Calculated properties

a-InGaZnO4, In atom (neighbours O at 2.14, 2.16, 2.19, 2.20 and 2.20 Å; H at 1.92 Å; nearest metal In at 3.12 Å; 1.92 Å from the defect) at an O vacancy holding one H (charge -1; as H on metal; the missing O was bonded to 3 In and 1 Ga; nearest metals In at 2.1 Å, In at 2.3 Å, Ga at 2.4 Å, In at 2.6 Å and Ga at 3.7 Å) / LAK ΔSCF on r2SCAN geometries (remark: not checked against measurements; a learned potential made the glass; metals trap two of the electrons, and in HSE06 such forms are almost never as stable as charge +1; without the cell's charged background, about 0.2 eV higher per unit of positive charge) / core-level In 3d binding-energy shift (relative to its element's mean in the defect-free film): -0.27 eV
a-In2O3, In atom (with a share of the trapped electrons; neighbours O at 2.15, 2.23, 2.24, 2.36 and 2.36 Å; nearest metal In at 2.85 Å; 3.03 Å from the defect) at interstitial H (charge -1; as a hydroxyl; nearest metals In at 2.2 Å, In at 2.4 Å, In at 2.5 Å, In at 3.0 Å and In at 3.4 Å) / LAK ΔSCF on r2SCAN geometries (remark: not checked against measurements; a learned potential made the glass; it may ionize in a larger cell; metals trap two of the electrons, and in HSE06 such forms are almost never as stable as charge +1; without the cell's charged background, about 0.2 eV higher per unit of positive charge) / core-level In 3d binding-energy shift (relative to its element's mean in the defect-free film): -0.15 eV
non-crystalline In-Zn oxide of metal composition In:Zn = 1:1, In atom (neighbours O at 2.10, 2.18, 2.18, 2.19, 2.27 and 2.42 Å; nearest metal In at 3.23 Å; 3.53 Å from the defect) at an O vacancy (charge +2; the missing O was bonded to 3 In and 1 Zn; nearest metals In at 2.1 Å, Zn at 2.5 Å, In at 2.6 Å, In at 2.6 Å and In at 3.5 Å) / LAK ΔSCF on r2SCAN geometries (remark: not checked against measurements; a learned potential made the glass; includes a lasting rearrangement of the glass; without the cell's charged background, about 0.2 eV higher per unit of positive charge) / core-level In 3d binding-energy shift (relative to its element's mean in the defect-free film): -0.26 eV
non-crystalline In–Ga–Zn oxide with [In]:[Ga]:[Zn] = 3:1:1, In atom (neighbours O at 2.09, 2.10, 2.17, 2.20, 2.23 and 2.31 Å; nearest metal In at 3.14 Å), quenched sample no. 3, free of defects / HSE06 ΔSCF on r2SCAN geometries (remark: not checked against measurements; a learned potential made the glass) / core-level In 3d binding-energy shift (relative to its element's mean in the defect-free film): -0.30 eV
non-crystalline In–Ga–Zn oxide with [In]:[Ga]:[Zn] = 4:1:1, In atom (neighbours O at 2.08, 2.13, 2.19 and 2.22 Å; H at 1.80 Å; nearest metal Zn at 3.04 Å; 1.8 Å from the defect) at an O vacancy holding one H (charge +1; as H on metal; the missing O was bonded to 2 In, 1 Ga and 1 Zn; nearest metals In at 2.1 Å, Ga at 2.1 Å, In at 2.2 Å, Zn at 2.4 Å and Zn at 3.4 Å) / HSE06 ΔSCF on r2SCAN geometries (remark: not checked against measurements; a learned potential made the glass; without the cell's charged background, about 0.2 eV higher per unit of positive charge) / core-level In 3d binding-energy shift (relative to its element's mean in the defect-free film): 0.27 eV
non-crystalline In–Ga–Zn oxide with [In]:[Ga]:[Zn] = 4:2:3, In atom (with a share of the trapped electrons; neighbours O at 2.13, 2.15, 2.16 and 2.37 Å; nearest metal Zn at 2.78 Å; 2.76 Å from the defect) at an O vacancy holding one H (charge -1; as H on metal; the missing O was bonded to 2 In and 2 Zn; nearest metals In at 2.1 Å, Zn at 2.2 Å, Zn at 2.3 Å, In at 2.4 Å and In at 2.8 Å) / r2SCAN ΔSCF (remark: not checked against measurements; a learned potential made the glass; it may ionize in a larger cell; metals trap two of the electrons, and in HSE06 such forms are almost never as stable as charge +1; without the cell's charged background, about 0.2 eV higher per unit of positive charge) / core-level In 3d binding-energy shift (relative to its element's mean in the defect-free film): -0.99 eV
non-crystalline In–Ga–Zn oxide with [In]:[Ga]:[Zn] = 2:1:1, In atom (neighbours O at 2.05, 2.06, 2.13, 2.14 and 2.20 Å; nearest metal In at 3.20 Å; 2.44 Å from the defect) at interstitial H (charge +1; as a hydroxyl; nearest metals Ga at 2.3 Å, In at 2.4 Å, Ga at 2.5 Å, Ga at 2.8 Å and In at 3.0 Å) / LAK ΔSCF on r2SCAN geometries (remark: not checked against measurements; a learned potential made the glass; without the cell's charged background, about 0.2 eV higher per unit of positive charge) / core-level In 3d binding-energy shift (relative to its element's mean in the defect-free film): -0.11 eV
non-crystalline In–Ga–Zn oxide with [In]:[Ga]:[Zn] = 2:1:2, In atom (with a share of the trapped electrons; neighbours O at 2.14, 2.18, 2.33 and 2.60 Å; nearest metal In at 2.81 Å; 4.12 Å from the defect) at interstitial H (charge -1; as a hydroxyl; nearest metals Zn at 2.3 Å, Zn at 2.4 Å, In at 2.5 Å, In at 2.7 Å and In at 3.3 Å) / LAK ΔSCF on r2SCAN geometries (remark: not checked against measurements; a learned potential made the glass; metals trap two of the electrons, and in HSE06 such forms are almost never as stable as charge +1; includes a lasting rearrangement of the glass; without the cell's charged background, about 0.2 eV higher per unit of positive charge) / core-level In 3d binding-energy shift (relative to its element's mean in the defect-free film): -0.18 eV